Computed values

| Formula | Case | Theory | Remark | Result |
|---|---|---|---|---|
| SiMe3(OMe) adsorbed on bare α-MoO3(010) | coverage 0.77 per nm², reacted: its Si on 1 O, rearranged, and in the adsorbate 1 Si-C bond opened and 1 C-O bond formed | RPBE-D3//r2SCAN+rVV10 | not checked against measurements; electrons probably enter the slab's conduction band, so it's sensitive to the cell and method; other products may be lower | reactive adsorption energy from the gas (negative if exothermic) -0.57 eV |
| Sc substituting for Al at the metastable form of the coincidence interface of Al3Sc(111) with N-terminated wurtzite AlN(000-1) | substituting on the most compressed Al site, one antisite atom per 1.16 nm², matched at 4:13 surface cells, rotated by 13.9°, AlN strained by 3.2% and 3.2% | r²SCAN | not checked against measurements; an idealized interface, with no sites tried inside the AlN; the clean interface may be only metastable | segregation energy from a substitutional site in bulk Al3Sc (negative if bound) -0.79 eV |
| regular O atom near the a-SiO2/a-InGaZnO4 interface (model 2) | 3.4 Å into the amorphous InGaZnO4 from interface 2, total charge +1, reaction: O-H → H on another O, sought towards the channel's middle | r2SCAN + harmonic transition-state theory | one path at one site in one model; the products have a lower arrangement; only H's modes are counted; no tunnelling; not checked against measurements | kinetic isotope effect on the reverse rate, hydrogen over deuterium (at 125 °C) 3.6; kinetic isotope effect on the reverse rate, hydrogen over deuterium (at 400 °C) 2.4 |
| hydrogen-passivated Si0.5Ge0.5(100)-2×1 surface with a single H bonded to every dimer atom | etch step (*Si)2(*SiH)Ge(OH) + H2O(g) + H2O(g) → (*Si)(*SiH)Ge(OH)2 + *SiH + H2O(g) (H2O breaking the Ge-Si back bond, with a second H2O as the proton's relay), at the germanium atom that originally has one 1.81 Å Ge-O bond and 2.40, 2.41 and 2.46 Å Ge-Si bonds, losing the 2.41 Å bond, 1.22 nm² per cell | transition-state theory on HSE06-D3(BJ)//r2SCAN+rVV10 | r2SCAN+rVV10 missed its lab check on barriers; one random arrangement of the alloy | log10 of the rate constant of crossing the barrier in s⁻¹ (from the adsorbed state, 25 °C) -22.5; log10 of the rate constant of crossing the barrier in s⁻¹ (from the adsorbed state, 250 °C) -8.0; log10 of the rate constant of crossing the barrier in s⁻¹ (from the adsorbed state, 600 °C) -0.2 |
| CH3O* on PhEt-covered Mo(110) (1.7 PhEt nm⁻²) | 1.75 nm² cell, PhEt: ethylbenzene | rev-vdW-DF2 | the search may have missed a lower arrangement of the layer | net Bader charge on the adsorbate -0.65 e; work function change on adsorption -0.15 eV; highest harmonic wavenumber of the adsorbate 2986 cm-1 |
| intermediate in the aqueous oxidation of the Si-Si bond of Si(SiH3)(PH2)(OH)-SiH3 (a cluster model of silicon with phosphorus) by peracetic acid | 3 further explicit waters, etchant at 1 mol/L, multistep oxidation; at this point: adduct | B3LYP-D4/C-PCM | - | Si-Si distance (bond to the leaving group) 2.370 Å |
| pristine Ir(111) | C atom (in CH3; bonded to 3 H, and to Ir of the surface) of reacted ZnMe2 (split into CH3Zn (on Ir) and CH3 (on Ir)), surface coverage 0.98 nm⁻² | r2SCAN on r2SCAN+rVV10 geometries | other products may be lower | Bader charge of C (ground state) -0.16 e; Bader charge of C (with the core hole, counting its charge) -1.11 e; adsorbate's gain of Bader electrons with the core hole (which overstates the charge transfer) 0.72 |
| aqueous equilibrium [ZnF3(H2O)2]⁻ + F⁻ ⇌ [ZnF4]²⁻ + 2 H2O | - | LC-ωPBE-D3(BJ)/SMD//B3LYP-D4 with no outer waters | the same calculation in ωB97M-V/SMD missed its lab check; the method's mean absolute error on like measurements is 8.8 log units | log10 of the binding constant at 25 °C 12.0 |
| head-to-tail 90° domain wall on the (011) plane in Pca21 Hf0.75Zr0.25O2 | a twin that exchanges b and c, by the operation (a,c,b), cations ordered with one Zr in each 12-atom cell | r2SCAN+rVV10 | - | mean bond length of Zr (inside a domain) 2.158 Å; mean bond length of Hf (inside a domain) 2.143 Å; mean bond length of Zr (at the wall) 2.158 Å; mean bond length of Hf (at the wall) 2.149 Å; mean bond length of Hf (at the moving wall's transition state) 2.153 Å; mean bond length of Zr (at the moving wall's transition state) 2.157 Å |
| step Ti(C2H5)Br3* + H* → TiBr3* + C2H6* on Al3Ti(110) with Al termination | - | harmonic transition-state theory on rev-vdW-DF2 | this method missed its lab check on barriers; the program warned about an electronic state | log10 of the backward rate constant in s⁻¹ (300 °C, per site at unit coverages) 1.5 |
| dried amorphous SiO2, with strained, exposed Si and 1.4 free OH per nm² | reacted SiF4 (split into F3Si (on O) and F (on Si)), coverage 0.69 per nm² | r2SCAN on r2SCAN+rVV10 geometries | one small patch, and a learned potential made the glass; the surface is metastable, as it has a lower form; other products may be lower | shift of the vacuum level by the adsorbate (relative to the adsorbate-free surface) 0.14 eV |
| the asymmetric 61° grain boundary (2 4 -3)/(-1 -5 3) in C54 TiSi2 | with a the shortest axis and c the longest | r²SCAN | not checked against measurements | grain boundary energy 1.41 J/m² |
| NH2/NH-terminated amorphous Si3N4 (4.3 NH2/nm², 4.3 NH/nm²) | reaction MoOF4 → MoOF3* + F* (opening one of the surface's Si-N bonds), A = 1.16 nm² per cell | optB88-vdW//r2SCAN+rVV10 | not checked against measurements; its edge-sharing tetrahedra may be unusually reactive; one patch of a glass that a learned potential made; the slab has a lower form | reaction energy (from the separated reactants to the adsorbed products) -1.65 eV |
| single gas-phase pair of neutral H and V atoms | lowest potential curve found, separated-atom asymptote set to zero | scalar-relativistic ωB97M-V | not checked against measurements | interaction energy (0.05 Å apart) 4681.0 eV; interaction energy (0.07 Å apart) 2981.1 eV; interaction energy (0.1 Å apart) 1775.6 eV; interaction energy (0.125 Å apart) 1258.1 eV; interaction energy (0.15 Å apart) 939.7 eV; interaction energy (0.2 Å apart) 577.7 eV |
| gaseous GaH3(PMe3) | name: trihydrido(trimethylphosphine)gallium | r2SCAN-D4//ωB97X-D3(BJ) | not checked against measurements; the ion is at best metastable; a dipole-bound anion wouldn't show in this basis | adiabatic electron affinity (the anion is in loosely held pieces) -0.39 eV |
| H transfer to the surface, SiHOC(CH3)(CHC(CH3)(O))* → SiOC(CH3)(CHC(CH3)(O))* + H*, on Ni(111) | - | optB88-vdW//rev-vdW-DF2 | the same calculation in rev-vdW-DF2 missed its lab check | activation barrier from the adsorbed reactant 0.48 eV |